{"compound": "Ba₃ZnSe₄", "space_group": "R3̄c", "system": "under uniaxial strain of +1.6% in the [0001] direction", "method": "DFT (r2SCAN)", "cell volume per atom [Å^3/atom]": 33}